Simulation summary

wurtzite AlN in P63mc, Y on Al's site next to Zn on Al's site, charge 0, spin 1/2, about Cs symmetry, nucleus: Y with 5 N at 2.14 to 2.82 Å, part of the defect, 2.17 Å from the atom with the most spin by PBEsol on HSE06 geometries (remark: the isotropic part lacks core polarization) → ⁸⁹Y isotropic hyperfine coupling constant 2.67 MHz, ⁸⁹Y dipolar hyperfine coupling constant T (A∥ = A$_{iso}$ + 2T) -7.71 MHz
orthorhombic hafnium dioxide in No. 29, Y–Zr defect pair (Y$_{\mathrm{Hf}}$–Zr$_{\mathrm{Hf}}$), charge +1, spin 1, about C1 symmetry, nucleus: Y with 7 O at 2.14 to 2.42 Å, part of the defect, 4.63 Å from the atom with the most spin by PBEsol on HSE06 geometries (remark: the electron may be partly the host's own; the isotropic part lacks core polarization) → ⁸⁹Y isotropic hyperfine coupling constant -0.42 MHz, ⁸⁹Y dipolar hyperfine coupling constant T (A∥ = A$_{iso}$ + 2T) -0.64 MHz
cubic Y2O3 in Ia-3, Ni on Y's site, charge -1, spin 1, on the Y site with 6 O at a mean 2.28 Å, about S6 symmetry, nucleus: Y with 6 O at 2.22 to 2.36 Å, 3.97 Å from the atom with the most spin, mean of 6 alike by PBEsol on HSE06 geometries (remark: hardly checked against measurements for such a metal; the isotropic part lacks core polarization) → ⁸⁹Y isotropic hyperfine coupling constant -0.78 MHz, ⁸⁹Y dipolar hyperfine coupling constant T (A∥ = A$_{iso}$ + 2T) -0.16 MHz
α-quartz GeO2 in P3121, Y on Ge's site, charge +2, spin 3/2, about C1 symmetry, nucleus: Y with 7 O at 1.98 to 2.81 Å, part of the defect, 3.3 Å from the atom with the most spin by PBEsol on HSE06 geometries (remark: a lower, rearranged state exists; a state with opposed spins is lower; the ground state is unsure; the isotropic part lacks core polarization) → ⁸⁹Y isotropic hyperfine coupling constant 2.65 MHz, ⁸⁹Y dipolar hyperfine coupling constant T (A∥ = A$_{iso}$ + 2T) -0.11 MHz